Simulation summary

r²SCAN gives cubic Y3InN (#221) an interband contribution to ε2 at 0.5 eV of 0.00, an interband contribution to ε2 at 0.75 eV of 0.00, an interband contribution to ε2 at 1 eV of 0.15, an interband contribution to ε2 at 1.25 eV of 8.2, an interband contribution to ε2 at 1.5 eV of 20 and an interband contribution to ε2 at 2 eV of 24.